Task: estimate the HSE result for RuNiMgGa (F-43m).
Answer: stiffness matrix element C44 105.2 GPa, Poisson's ratio ν_H in the Hill approximation 0.263, aggregate compressional wave velocity V_P 5.923 km s⁻¹, speed of sound (shear waves, polycrystal) 3.361 km s⁻¹ and elastic Debye temperature θ_D 470.6 K

Task: estimate the HSE result for Cu2ScAlSe4 (I-42m).
Answer: theoretical minimum vertical band gap 2.432 eV and hole eff. mass (directional harmonic avg.) 0.822 m₀